calcite-type AlBO3 was studied in HSE06 with spin-orbit coupling where it matters, at 300 K, where its density-of-states mass of the electrons in HSE06 equals 1.48 mₑ.

Within r²SCAN+rVV10, Zr2ON2 [C2/m, No. 12] is found to have a formation energy of -2.42 eV/atom.

LaScSe3 [Pnma, No. 62] was studied in HSEsol, where its net magnetic moment equals 0.00 μB/atom.

alpha-SrSiO3 was studied in r²SCAN0, where its calculated band gap equals 7.54 eV.